First-principles data

crystal  space group  method  remark  heat of formation [eV per atom]
MoRe3S5Se3  #6  MACE-MPA-0 (machine-learned potential)  doubtful: it includes the strain energy of another functional's geometry  -0.43
cubic BiRb3  -  PET-OMat-S (machine-learned potential)  -  -0.29